| formula | symmetry | functional | result |
|---|---|---|---|
| Hf4ZnC2S | P-6m2 | r2SCAN | field gradient Vzz (S) 3.62 ×10²¹ V/m²; field gradient's asymmetry (S) 0.00; quadrupole coupling size (S) 6.08 MHz; highest NQR line (S) 3.04 MHz |
| C14H18N2OS | P-1 | r²SCAN+rVV10 | field gradient Vzz (O) 17.1 ×10²¹ V/m²; field gradient's asymmetry (O) 0.70; quadrupole coupling size (O) 10.6 MHz; highest NQR line (O) 2.95 MHz; field gradient Vzz (S) 21.8 ×10²¹ V/m²; field gradient's asymmetry (S) 0.54 |
| Sr-Ir-Pd-Sn compound Sr2IrPd3Sn4 | P-4m2 | r2SCAN | field gradient Vzz (Sr) -0.96 ×10²¹ V/m²; field gradient's asymmetry (Sr) 0.59; quadrupole coupling size (Sr) 7.08 MHz; highest NQR line (Sr) 1.15 MHz |
| barium ruthenium oxide Ba2Ru3O9 | I23 | r2SCAN | field gradient Vzz (Ba) 23.7 ×10²¹ V/m²; field gradient's asymmetry (Ba) 0.00; quadrupole coupling size (Ba) 135 MHz; highest NQR line (Ba) 67.5 MHz; field gradient Vzz (Ru) 3.80 ×10²¹ V/m²; field gradient's asymmetry (Ru) 0.48 |